Crystal & Case & Functional & Remark & Internuclear distance r between the attacked niobium and the leaving oxygen [angstrom] & Distance between the attacked Nb and the S of the molecule [angstrom] & S(molecule)–H(transferred) distance [angstrom] & Internuclear distance r from the migrating H to the leaving-group O [angstrom] \\
\hline
non-crystalline Nb2O5 & reaction Nb-O + H2S → Nb-SH + H-O of one molecule with one Nb-O bond, at one 1.86 Å bond picked as typical, with the attacked Nb bonded to 6 O, and the leaving O to 2 Nb at an angle of 145° to the bond, in the product & r2SCAN+rVV10 & a learned potential made the glass; other bonds change too; the molecule splits at another bond first & 3.18 & 2.44 & 3.83 & 0.97 \\